{"formula": "zinc silicate phase II", "case": "neutral oxygen vacancy (V_O)", "xc": "r²SCAN with the RPA's correction", "V_O formation energy (RPA-corrected) [eV]": 5.57}
{"formula": "TiHfSr₂O₆", "sg": "P2₁/c, No. 14", "case": "neutral oxygen vacancy (V_O)", "xc": "r²SCAN with the RPA's correction", "V_O formation energy (RPA-corrected) [eV]": 6.87}
{"formula": "TaZrBa₂O₆", "sg": "Fm3̄m, No. 225", "case": "neutral oxygen vacancy (V_O)", "xc": "r²SCAN with the RPA's correction", "V_O formation energy (RPA-corrected) [eV]": 7.04}
{"formula": "Sc₆TeO₁₂", "sg": "R3̄, No. 148", "case": "neutral oxygen vacancy (V_O)", "xc": "r²SCAN with the RPA's correction", "V_O formation energy (RPA-corrected) [eV]": 3.50}
{"formula": "NbCuO₄", "sg": "I4₁md, No. 109", "case": "neutral oxygen vacancy (V_O)", "xc": "r²SCAN with the RPA's correction", "V_O formation energy (RPA-corrected) [eV]": -0.13}
{"formula": "3R-ScAgO₂", "case": "neutral oxygen vacancy (V_O)", "xc": "r²SCAN with the RPA's correction", "V_O formation energy (RPA-corrected) [eV]": 4.93}
{"formula": "CdGeTeO₆", "sg": "P312, No. 149", "case": "neutral oxygen vacancy (V_O)", "xc": "r²SCAN with the RPA's correction", "V_O formation energy (RPA-corrected) [eV]": 3.17}
{"formula": "SnPbCa₂Si₂O₁₀", "sg": "P1̄, No. 2", "case": "neutral oxygen vacancy (V_O)", "xc": "r²SCAN with the RPA's correction", "V_O formation energy (RPA-corrected) [eV]": 2.81}
{"formula": "cadmium metaarsenate", "sg": "P3̄1m, No. 162", "case": "neutral oxygen vacancy (V_O)", "xc": "r²SCAN with the RPA's correction", "V_O formation energy (RPA-corrected) [eV]": 4.28}